Calculated properties

Ti4CrN5 (I4/mmm, tetragonal) was studied in LDA (remark: not the ground state), where its DOS within ~0.2 eV of E_F equals 0.641 states/eV per atom and its highest spin magnetic moment among all atomic sites equals 0.000 Bohr magnetons.

Within r²SCAN+D3(BJ), the Sr2Ga3 (001) surface (Cmcm, orthorhombic) (t_film = 8.6 Å) is found to have a DOS within ~0.2 eV of E_F of 0.669 states/eV per atom.

the Ru4Ir4Co (110) surface (I4/mmm, tetragonal) (t_film = 11.3 Å) was studied in vdW-DF-cx, where its DOS within ~0.2 eV of E_F equals 1.241 states/eV per atom.

Within HSE06, CaMgAu2 (R-3m, rhombohedral) is found to have a DOS within ~0.2 eV of E_F of 0.389 states/eV per atom and a mean Fermi velocity ⟨v_F⟩ of 9.030 10⁵ m/s.

the Pt4CuGa (100) surface (C2/m, monoclinic) (t_film = 11.0 Å) was studied in r²SCAN+SOC, where its DOS within ~0.2 eV of E_F equals 0.663 states/eV per atom.

the Mg2Ga2Al3 (100) surface (C2/m, monoclinic) (t_film = 14.2 Å) was studied in LDA, where its DOS within ~0.2 eV of E_F equals 0.370 states/eV per atom.

Within PBEsol, a (100) film of RuZn3 (around 7 angstroms thick, outermost zinc swapped out for lithium) is found to have a DOS within ~0.2 eV of E_F of 0.623 states/eV per atom, a spin polarization around the Fermi energy of -12.08 % and a highest spin magnetic moment among all atomic sites of 0.348 Bohr magnetons.

Within PBEsol, MoNiAs (P-62m) is found to have a DOS within ~0.2 eV of E_F of 0.802 states/eV per atom, a Hill-averaged shear modulus G_H of 88.51 GPa, an isotropic Young's modulus in the Voigt–Reuss–Hill (VRH) scheme of 235.5 GPa, an elastic constant C11 of 348.2 GPa, an elastic constant C12 of 181.2 GPa and an elastic constant C13 of 176.0 GPa.

TiTaAlN (P-6m2, hexagonal) was studied in GAM, where its DOS within ~0.2 eV of E_F equals 0.404 states/eV per atom.

the WRh8 (110) surface (I4/mmm, tetragonal) (t_film = 11.4 Å) was studied in r²SCAN+D3(BJ), where its DOS within ~0.2 eV of E_F equals 1.131 states/eV per atom.

the SrAu5Ga (100) surface (I-4m2, tetragonal) (t_film = 7.1 Å) was studied in HSE06, where its DOS within ~0.2 eV of E_F equals 0.241 states/eV per atom.

CePdAl3 (I4mm) was studied in PBEsol, where its DOS within ~0.2 eV of E_F equals 1.796 states/eV per atom, its Hill-averaged shear modulus G_H equals 45.92 GPa, its isotropic Young's modulus in the Voigt–Reuss–Hill (VRH) scheme equals 118.9 GPa, its elastic constant C11 equals 148.5 GPa, its elastic constant C12 equals 58.24 GPa and its elastic constant C13 equals 76.10 GPa.